bare TiN(100), surface Ti atom (bonded to 5 N, and to O of the adsorbate; 0.3 Å above the adsorbate-free surface's top heavy atom; one of 4 alike) beside intact adsorbed RuO4, coverage 0.86 per nm²
functional: PBEsol ΔSCF on r2SCAN+rVV10 geometries
remark: its lab check passed, but had no case like this; partly dissociated, with a bond stretched by over 18%
Ti 2p3/2 binding energy shift relative to the substrate peak: 0.40 eV